DFT results

At the r2SCAN on r2SCAN+rVV10 geometries level, a Cl atom (bonded to Hf; one of 2 alike) of intact adsorbed HfCl4 on unpassivated silicon (100) in the p(2×2) tilted-dimer structure (adsorbed at an areal density of 0.85/nm²) (remark: at best metastable, as a reacted form is lower; less sure, as electrons probably drifted into a level that the hole pulls down) shows a Bader charge of Cl with the core hole (hole charge included) of 0.08 e and a ΔN_Bader of the adsorbate (core-hole state minus ground state, overestimates charge transfer) of 0.38.
According to B2GP-PLYP-D3(BJ)//ωB97X-D3(BJ), gaseous W(C6H6)(CO)2 (name: (benzene)dicarbonyltungsten) has a ΔE_elec(triplet − singlet) of 0.46 eV.
According to ωB97M(2) with measured sublimation enthalpies, the reaction W(CH3)6(g) → W(s) + 6 CH3(g) (remark: the same calculation in ωB97M-V missed its lab check) has a ΔH_rxn(298 K) of 6.88 eV.
At the a collision-limit estimate on ωB97M-V//PBE0-D3(BJ) level, the gas-phase reaction Te(NH2)2 → Te(NH2) + NH2 (remark: not checked against measurements) shows a log₁₀ of the upper-bound high-pressure-limit rate coefficient in s⁻¹ at 200 °C of -6.9, a log₁₀ of the upper-bound high-pressure-limit rate coefficient in s⁻¹ at 300 °C of -2.6 and a log₁₀ of the upper-bound high-pressure-limit rate coefficient in s⁻¹ at 400 °C of 0.5.
According to a collision-limit estimate on PBE0-D3(BJ) with Lindemann falloff, the gas-phase reaction Al(N(CH3)2)2(CH3O) → Al(N(CH3)2)(CH3O) + N(CH3)2 (remark: not checked against measurements) has an upper bound on the rate constant as log10(k/s⁻¹), 300 °C, 100 Pa N2 of -12.7.
According to scalar-relativistic Hartree-Fock, an isolated pair of neutral He and Tl atoms (lowest electronic state found, head-on collision, by centre-of-mass energy) (remark: not checked against measurements; lacks spin-orbit coupling, which matters here) has a closest-approach distance at 1 eV of 1.962 Å, a closest-approach distance at 3 eV of 1.615 Å, a closest-approach distance at 10 eV of 1.267 Å, a closest-approach distance at 30 eV of 0.985 Å and a closest-approach distance at 100 eV of 0.701 Å.
According to LDA, a periodic (100) heterostructure of rutile-structured TiO2 and GeO2 (2 and 2 cation planes in turn, stress-free, space group Pmn21, the ideal rutile cell's axes) (remark: the same calculation in PBEsol on the r2SCAN+rVV10 structure missed its lab check) has an aa component of the electronic dielectric tensor of 5.43, an ε_∞ (E ∥ b) of 5.53 and a c-axis electronic dielectric constant of 6.76.
At the rev-vdW-DF2//r2SCAN+rVV10 level, the reaction Ru(acac)2* + Hacac(g) → Ru(acac)3* + 0.5 H2(g) at the added Ru atom (originally bonded to 3 Ru) on adatom-bearing Ru(0001) (cell area 1.57 nm²) (remark: not checked against measurements; crowded by its periodic images; its electronic state is in doubt) shows an energy of reaction for ligand uptake of -0.85 eV.
At the LAK on r2SCAN geometries level, an O atom (bonded to 4 Zn; 3.68 Å from the defect) at interstitial H (charge +1; as a hydroxyl; nearest metals Zn at 2.5 Å, Zn at 2.6 Å, Zn at 2.6 Å, Zn at 2.7 Å and Zn at 2.7 Å) in amorphous indium-zinc oxide (1:1 In:Zn) (remark: such values missed their lab check; a learned potential made the glass; the structure isn't a minimum in HSE06; includes a lasting rearrangement of the glass) shows a ¹⁷O quadrupole coupling constant (C_Q) of -1.13 MHz.
At the r2SCAN+rVV10 level, a free-standing wurtzite (P6_3mc) ZnO(11-20) slab with 10 cation layers (NH-for-O exchange at a coverage of 1 per 29 Å² on each surface) (remark: not checked against measurements) shows a polar displacement at the film centre normalised to bulk, projected on the bulk polarisation direction of 100 %, an in-plane polar displacement of cations relative to anions at the film centre (magnitude) of 0.623 Å and an out-of-plane polar displacement of cations relative to anions at the film centre (magnitude) of 0.001 Å.
According to r2SCAN ΔSCF on r2SCAN+rVV10 geometries, a Cl atom (in Cl3Ta; bonded to Ta) of reacted TaCl5 (split into Cl3Ta (on Mo) and 2 × Cl (on Mo)) on pristine Mo(110) (adsorbed at an areal density of 0.89/nm²) (remark: not checked against measurements; other products may be lower) has an initial-state part of the Cl 2p3/2 shift (relative to Cl bonded to Ta in gaseous TaCl5, the mean over its unlike such atoms, after adding the adsorbate-free surface's work function) of -0.62 eV.
At the r2SCAN+rVV10 with PBEsol's Born charges and ε∞ level, perovskite SrZrO3 with 4 Ca for Sr in 8 formula units (one quasi-random cell, stress-free, space group Pm, pseudocubic axes a ≤ b ≤ c, single domain at 0 K and fixed strain) (remark: this method missed its lab check; the perovskite cell's tilts and polarity may come from its cation order; the cell is polar, so this may be a frozen ferroelectric's response) shows a mean static relative permittivity of 35.5, a static relative permittivity along the a axis of 43.3, a static κ along the b axis of 34.1 and a total (ionic + electronic) dielectric constant in the c direction of 29.2.
At the optB88-vdW//rev-vdW-DF2 level, the CHNH2(a) → CNH2(a) + H(a) step on the C49-TiSi2(021) slab terminated by Si (bulk cell with a < c < b) (remark: not checked against measurements) shows a ΔE of reaction with adsorbates at infinite separation of 0.17 eV.
At the LAK on r2SCAN geometries level, an O atom (neighbours In at 2.06 Å (which has 6 O), In at 2.08 Å (5 O), In at 2.09 Å (5 O); 2.51 Å from the defect) at interstitial H (charge 0; as H on metal; nearest metals Ga at 2.2 Å, Ga at 2.9 Å, In at 3.1 Å, Ga at 3.3 Å and Ga at 3.3 Å) in amorphous indium-gallium oxide (1:5 In:Ga) (remark: a learned potential made the glass; the structure isn't a minimum in HSE06; this form is never the stable one in HSE06) shows an isotropic ¹⁷O hyperfine constant a_iso of -24.8 MHz, a smallest-magnitude principal value of the ¹⁷O hyperfine tensor of -18.8 MHz, an oxygen-17 principal hyperfine parameter A of intermediate magnitude of -18.9 MHz and a principal ¹⁷O HFCC (largest in magnitude) of -36.7 MHz.
At the RPBE level, V_O near the orthorhombic HfO2(100)/amorphous SiO2 interface (0.7 Å into the orthorhombic HfO2 from interface 1, total charge 0, reaction: among the atoms of the O vacancy + H2, a step that breaks O-Si and forms Hf-O and Hf-H) (remark: one path at one site in one model; the start was held apart, and is no minimum; not checked against measurements) shows a reaction energy ΔE_r (E_FS − E_IS) of -1.05 eV.
At the r2SCAN+rVV10 level, perovskite SrTiO3 with 3 Sr replaced by Ba in a supercell of 4 formula units (lowest arrangement found, (111) film at +2% biaxial strain, space group Pm) (remark: not checked against measurements; for one orientation of the dopants) shows a maximum displacement of oxygen atoms from their ideal sites of 0.05 Å.
According to ωB97X-D3(BJ), the gas-phase reaction CH3CH2SH + SiH(OSiH3)3 → H2 + Si(OSiH3)3(SCH2CH3) (second reactant: a molecular model of a hydride; surface modeled: silica) has a S(TS) − S(separated reactants) at 298 K and 1 bar on the singlet spin surface of -202.2 J/(mol K) and a ZPVE term in the enthalpy barrier for the singlet channel with respect to infinitely separated reactants of -1.6 kJ mol⁻¹.
At the r2SCAN + a Boltzmann size-effect model level, LiRhGa2 [Fm-3m] ((001) top surface, current along [110], single crystal with fully diffuse surfaces) (remark: not checked against measurements; its bulk resistivity comes from a calculation that missed its lab check) shows a 295 K resistivity of a 5 nm-thick film of 25.8 μΩ cm, a 295 K resistivity of a 10 nm-thick film of 21.0 μΩ cm and a 295 K resistivity of a 20 nm-thick film of 18.6 μΩ cm.
At the PBEsol on rescaled r2SCAN geometries level, migration of the Cl interstitial in copper [Fm-3m] (remark: not checked against measurements; the small cell strains the interstitial, raising its energy; the small cell strains the saddle, raising its energy) shows an activation barrier for 3D migration neglecting zero-point vibrational energy of 0.30 eV and an energy barrier to diffusion in 3D with zero-point vibrational energy from r2SCAN of 0.29 eV.
At the ωB97X-D3(BJ) level, gaseous WCl4(NH2) (name: amidotetrachlorotungsten) shows a minimum center–ligand bond length r(W–Cl) of 2.252 Å, a maximum centre-to-ligand W–Cl distance of 2.310 Å, a distance between W and N of 1.887 Å, a smallest Cl–W–Cl bond angle of 91 deg, a max. bond angle Cl-W-Cl of 175 deg and a smallest angle subtended at tungsten by its chlorine and nitrogen neighbours of 87 deg.
At the r2SCAN + Boltzmann transport with a constant mean free path level, RuAl2 [I4/mmm] (structure optimized with r2SCAN) (remark: this method missed its lab check; its Fermi surface is small, so slight doping could change this greatly; it has a gap, or nearly one, in some functional, so may be no metal) shows an effective carrier density derived from the magnitude of the averaged Hall coefficient at 295 K of 0.0260 ×10²² cm⁻³ and a Hall mobility per nanometre of carrier mean free path (T = 295 K) of 6.03 cm² V⁻¹ s⁻¹.
At the r2SCAN+rVV10 level, the reaction O-H* + HfCl4 → O-HfCl3* + HCl at a full inhibitor layer of CF3COOH (bound by CF3COOH + OH* → C2O2F3* + H2O; 4.2 per nm²), less one molecule per cell, on a-HfO2 with a surface OH coverage of 6.7 per nm² (supercell area of 1.19 nm²) (remark: not checked against measurements; from a constrained structure, not a true saddle; one patch of a glass that a learned potential made; the products lie above the transition state) shows an energy of the transition state with respect to the separated reactants of -0.10 eV and an E_TS(inhibited) − E_TS(uninhibited), each at its best site of 1.54 eV.
At the r2SCAN+rVV10 level, tetragonal (P42/nmc) Hf0.5Zr0.5O2:Ba with Ba at a cation-site fraction of 3.12% and compensating V_O at an O-site fraction of 1.56% (polar-phase (111) in-plane lattice, ε_∥ = 0%, this phase in its lowest-energy epitaxial orientation, single quasirandom Zr16Hf15BaO63 supercell) (remark: this method missed its lab check; the tetragonal cell is distorted, and is tetragonal only on average) shows a tr(ε^S)/3 (static, relative) of 34.4, a static κ normal to the film at fixed strain, fourfold axis about 55° off the film normal of 31.5, a lowest principal low-frequency permittivity at constant strain, electronic plus ionic of 27.4, a middle principal static relative permittivity at fixed strain of 33.1 and a greatest principal value of the static relative permittivity tensor at zero strain change of 42.5.
According to PBEsol ΔSCF on r2SCAN+rVV10 geometries, a surface Ru atom (bonded to 6 Al and 4 Ru, and to 2 C of the adsorbate; 0.2 Å above the adsorbate-free surface's top heavy atom) beside intact adsorbed Mo(CO)6 on clean RuAl(110) surface (adsorbed at an areal density of 1.00/nm²) (remark: its lab check passed, but had no case like this; at best metastable, as a reacted form is lower) has a Ru 3d5/2 chemical shift referenced to the substrate's own Ru 3d5/2 line of 0.49 eV.